Computed values

With a mean-field microkinetic model on rev-vdW-DF2 (worse than guessing on published processes), we obtain for thermal ABC-type ALD of Ti5Si3 (A = TiF4, B = SiCl4, C = H2) on Si/Ti-terminated Ti5Si3(0001) (doses: 10 Pa for 2 s then 100 Pa for 10 s then 100 Pa for 10 s, with 5 s purges) (remark: this model missed its lab check; some by-products' volatility is assumed; no growth of Ti5Si3; that may be false, as this functional puts deposition too far uphill) a net Si loading per cycle at T = 200 °C of -0.066 atoms/nm² and a net Ti loading per cycle at T = 200 °C of -0.11 atoms/nm².
Calculations on Zr(N(CH3)2)4/SiH2Cl2 thermal ALD of ZrSi2 on the Si-terminated ZrSi2(021) surface (axes c < a < b) (doses: 10 Pa for 2 s then 100 Pa for 10 s, with 5 s purges) with a mean-field microkinetic model on rev-vdW-DF2 (worse than guessing on published processes) (remark: this model missed its lab check; growth from the precursor alone may be false; the model has no sink for the precursor's carbon, so any that stays limits growth; some by-products' volatility is assumed; saturation is unsure, as dense layers rebuild the surface; no growth of ZrSi2, with solid C favoured; that may be false, as this functional puts deposition too far uphill) yield a net Si loading per cycle at T = 100 °C of 0.0075 atoms/nm² and a net Zr loading per cycle at T = 100 °C of 0.00 atoms/nm².
With a mean-field microkinetic model on optB88-vdW//rev-vdW-DF2 (worse than guessing on published processes), we obtain for thermal ALD of TiSi2 on Si/Ti-terminated C54-TiSi2(131) (axes a < b < c) from TiCpCl3, then Si3H8 (doses: 10 Pa for 2 s then 100 Pa for 10 s, with 5 s purges) (remark: this model missed its lab check; the model has no sink for the precursor's carbon, so any that stays limits growth; saturation is unsure, as dense layers rebuild the surface; no growth of TiSi2, with solid C favoured; that may be false, as this functional puts deposition too far uphill) a net Si loading per cycle at T = 400 °C of 0.00 atoms/nm² and a net Ti loading per cycle at T = 400 °C of 0.00 atoms/nm².
Calculations on thermal ALD of TiSi on Si-terminated TiSi(210) (axes b < c < a) from Ti(CH3)2Cp2, then Si3H8 (doses: 10 Pa for 2 s then 100 Pa for 10 s, with 5 s purges) with a mean-field microkinetic model on rev-vdW-DF2 (worse than guessing on published processes) (remark: this model missed its lab check; growth from the precursor alone may be false; the model has no sink for the precursor's carbon, so any that stays limits growth; no growth of TiSi, with solid C favoured; that may be false, as this functional puts deposition too far uphill; not yet steady) yield a net Si loading per cycle at T = 300 °C of 0.0076 atoms/nm² and a net Ti loading per cycle at T = 300 °C of 0.00 atoms/nm².